At the hybrid DFT (HSE06) level, Li6As2O6SeS (R3) shows an energy of formation of -1.25 eV/atom.